crystal	case	functional	remark	result
pristine Co(0001)	Cl atom (in Cl4Ta; bonded to Ta, and to Co of the surface; one of 2 alike) of the adsorbed product of the step TaCl5 → TaCl4* + Cl*, coverage 1.19 per nm²	r²SCAN ΔSCF on r²SCAN+rVV10 geometries	its lab check passed, but had no case like this; the product may have lower forms	Cl 2p3/2 binding energy (referenced to the Fermi level, calibrated to one measured line) 198.75 eV
clean TiN(100)	Cl atom (in Cl2P; bonded to P, and to Ti of the surface; one of 2 alike) of reacted PCl3 (split into Cl2P (on Ti) and Cl (on Ti)), coverage 0.86 per nm²	RPBE ΔSCF on r²SCAN+rVV10 geometries	its lab check passed, but had no case like this; other products may be lower	Cl 2p3/2 binding energy (referenced to the Fermi level, calibrated to one measured line) 199.51 eV
clean m-HfO₂(-111)	Cl atom (bonded to 2 Hf of the surface) of reacted SiMe2Cl2 (split into C2H6ClSi (on Hf and O) and Cl (on Hf)), coverage 0.76 per nm²	HSE06 ΔSCF on r²SCAN+rVV10 geometries	its lab check passed, but had no case like this; other products may be lower	Cl 2p3/2 binding energy (referenced to the vacuum level of the adsorbate-free surface, calibrated to one measured line) 203.56 eV
bare AlN(10-10)	Cl atom (bonded to 2 Al of the surface) of reacted TaCl5 (split into Cl4Ta (on Al and N) and Cl (on Al)), coverage 1.08 per nm²	PBEsol ΔSCF on r²SCAN+rVV10 geometries	its lab check passed, but had no case like this; other products may be lower	Cl 2p3/2 binding energy (referenced to the vacuum level of the adsorbate-free surface, calibrated to one measured line) 203.63 eV
Ir(111) with one fcc-bound O atom per four top-layer Ir atoms (2×2 periodicity)	Cl atom (bonded to In) of intact adsorbed InCl3, coverage 0.98 per nm²	r²SCAN ΔSCF on r²SCAN+rVV10 geometries	its lab check passed, but had no case like this; partly dissociated, with a bond stretched by over 18%	Cl 2p3/2 binding energy (referenced to the Fermi level, calibrated to one measured line) 197.73 eV
pristine W(110)	Cl atom (in ClTi; bonded to Ti, and to W of the surface) of the adsorbed product of the step TiCl2* → TiCl* + Cl* (earlier: TiCl4 dissociates at its bond to Cl, then the fragment gives Cl to the face), coverage 0.88 per nm²	RPBE ΔSCF on r²SCAN+rVV10 geometries	its lab check passed, but had no case like this; the product may have lower forms	Cl 2p3/2 binding energy (referenced to the Fermi level, calibrated to one measured line) 198.99 eV
hydroxylated α-Al₂O₃(1-102) surface with 4.1 terminal and 4.1 bridging OH groups per nm²	Cl atom (bonded to Hf, and to Al of the surface; accepting an H bond from O; one of 2 alike) of intact adsorbed HfCl4, coverage 0.82 per nm²	PBEsol ΔSCF on r²SCAN+rVV10 geometries	its lab check passed, but had no case like this; a bond of the surface opens	Cl 2p3/2 binding energy (referenced to the vacuum level of the adsorbate-free surface, calibrated to one measured line) 203.65 eV
OH- and H-passivated Ge(100)-2×1 (one of each per dimer, OH lining one side of the row and H the other)	Cl atom (bonded to Ge of the surface; accepting an H bond from O) of reacted HfCl4 (split into Cl3HHfO (with OH from the slab, on O) and Cl (on Ge)), coverage 0.78 per nm²	HSE06 ΔSCF on r²SCAN+rVV10 geometries	its lab check passed, but had no case like this; other products may be lower	Cl 2p3/2 binding energy (referenced to the vacuum level of the adsorbate-free surface, calibrated to one measured line) 203.44 eV
bare bixbyite In2O3(111)	Cl atom (in Cl4Ta; bonded to Ta; one of 2 alike) of reacted TaCl5 (split into Cl4Ta (on In and O) and Cl (on In)), coverage 0.56 per nm²	HSE06 ΔSCF on r²SCAN+rVV10 geometries	its lab check passed, but had no case like this; other products may be lower	Cl 2p3/2 binding energy (referenced to the vacuum level of the adsorbate-free surface, calibrated to one measured line) 203.84 eV
Si₀.₅Ge₀.₅(100)-(2×1) with the dangling bond of every dimer atom saturated by one Cl	Cl atom (bonded to Si of the surface; Cl-surface Si 2.06 Å) of reacted Cl2 (split into 2 × Cl (on Si)), coverage 0.82 per nm²	r²SCAN ΔSCF on r²SCAN+rVV10 geometries	one random arrangement of the alloy; other products may be lower	Cl 2p3/2 binding energy (referenced to the vacuum level of the adsorbate-free surface, calibrated to one measured line) 204.75 eV
pristine Mo(110)	Cl atom (bonded to 3 Mo of the surface) of reacted WOCl4 (split into Cl3OW (on Mo) and Cl (on Mo)), coverage 0.89 per nm²	r²SCAN ΔSCF on r²SCAN+rVV10 geometries	its lab check passed, but had no case like this; other products may be lower	Cl 2p3/2 binding energy (referenced to the Fermi level, calibrated to one measured line) 199.36 eV
Si(100)-(2×1) with the dangling bond of every dimer atom saturated by one F	Cl atom (bonded to Zr; one of 4 alike) of intact adsorbed ZrCl4, coverage 0.85 per nm²	PBEsol ΔSCF on r²SCAN+rVV10 geometries	its lab check passed, but had no case like this; at best metastable, as a reacted form is lower	Cl 2p3/2 binding energy (referenced to the vacuum level of the adsorbate-free surface, calibrated to one measured line) 204.85 eV
hydroxylated monoclinic ZrO2(-111), with 4.5 bridging OH per nm²	Cl atom (in BCl2; bonded to B, and to Zr of the surface; one of 2 alike) of the adsorbed product of the step O-H* + BCl3 → O-BCl2* + HCl, coverage 0.75 per nm²	HSE06 ΔSCF on r²SCAN+rVV10 geometries	its lab check passed, but had no case like this; the product may have lower forms	Cl 2p3/2 binding energy (referenced to the vacuum level of the adsorbate-free surface, calibrated to one measured line) 203.66 eV
bare TiO₂ anatase (101) surface	Cl atom (in Cl3Si; bonded to Si) of reacted SiCl4 (split into Cl3Si (on O and Ti) and Cl (on Ti)), coverage 0.86 per nm²	r²SCAN ΔSCF on r²SCAN+rVV10 geometries	its lab check passed, but had no case like this; other products may be lower	Cl 2p3/2 binding energy (referenced to the vacuum level of the adsorbate-free surface, calibrated to one measured line) 205.51 eV
bare Pd(111)	Cl atom (bonded to 3 Pd of the surface) of reacted ClF3 (split into Cl (on Pd) and 3 × F (on Pd)), coverage 0.95 per nm²	RPBE ΔSCF on r²SCAN+rVV10 geometries	its lab check passed, but had no case like this; other products may be lower	Cl 2p3/2 binding energy (referenced to the Fermi level, calibrated to one measured line) 198.11 eV
pristine Al(111)	Cl atom (bonded to Al of the surface) of the adsorbed product of the step TiCl4 → TiCl3* + Cl*, coverage 0.91 per nm²	RPBE ΔSCF on r²SCAN+rVV10 geometries	its lab check passed, but had no case like this; the product may have lower forms	Cl 2p3/2 binding energy (referenced to the Fermi level, calibrated to one measured line) 198.14 eV